Calculated properties

[HISS] interstitially incorporated O close to where the SiO2 film meets the 4H-SiC(11-20) substrate, 7.4 Å into 4H-SiC from interface 2, bonded to 1 C + 1 Si at charge 0 and to 4 Si at charge -2 (remark: one site in one model; a metastable level in HSE06; the same calculation in HSE06 missed its lab check): transition level above valence band of 4H-SiC (-1/-2) = 1.95 eV